First-principles data

| crystal | symmetry | case | theory | remark | result |
|---|---|---|---|---|---|
| Y6AlGaC2 | Fm-3m | - | r2SCAN meta-GGA | - | lattice constant a 9.743 Å |
| Sn$_2$SSe$_3$ | #156 | - | r2SCAN+rVV10 | - | calculated widest gap near the Fermi level 0.860 eV; calculated gap between filled and empty levels 0.860 eV |
| Pd$_4$N | #221 | - | PET-OMat-S (machine-learned potential) | - | volume 14.0 Å³/atom |
| (100)-oriented Ru$_2$GeSi surface | #4 | 19.2 Å thick layer | r2SCAN meta-GGA | - | work function 4.62 eV |
| wurtzite AlN | #186 | neutral N self-interstitial, cell size N$_{atoms}$ = 36 | DFT (PBE) | - | largest shift of a host atom 0.756 Å |
| 4H-Ge | P63/mmc | (0001) surface, 20.0 Å film, hydrogen-capped | HSEsol | - | calculated smallest direct gap 0.591 eV |
| In$_4$AsPO$_{10}$ | #1 | neutral In vacancy (site 4 of 4), relative to the pure elements, supercell of 32 atoms | vdW-DF2 | doubtful: it includes the strain energy of another functional's geometry | defect formation energy 5.25 eV |
| Mg$_2$SnGeO$_6$ | #146 | In-on-Mg substitution (site 1 of 2), 1 in every 8 substituted | r2SCAN meta-GGA | - | calculated widest gap near the Fermi level 2.768 eV; calculated gap between filled and empty levels 0.000 eV |